Calculated properties

β-Si3N4, nitrogen self-interstitial (N_i); HSE06; ε(−1/−3) − Ev 3.68 eV; Ec − ε(−1/−3) 2.09 eV
strontium yttrium aluminum telluride (Sr2YAlTe5) (space group No. 36), strontium-site vacancy (V_Sr), 4a (0, 0.12, 0); HSE06 (remark: further charges may be stable); ε(+2/0) − Ev 0.21 eV; Ec − ε(+2/0) 1.55 eV; ε(0/−2) − Ev 0.49 eV; Ec − ε(0/−2) 1.28 eV
MgAl2O4 spinel (space group No. 227), praseodymium substituting for magnesium (Pr_Mg); r2SCAN with HSE06 band edges (remark: further charges may be stable; 4f levels left out); ε(+1/0) − Ev 6.72 eV; Ec − ε(+1/0) 0.45 eV
Be2PN3 (space group No. 36), copper substituting for beryllium (Cu_Be); HSE06; ε(+1/0) − Ev 0.71 eV; Ec − ε(+1/0) 5.62 eV; ε(0/−1) − Ev 2.79 eV; Ec − ε(0/−1) 3.54 eV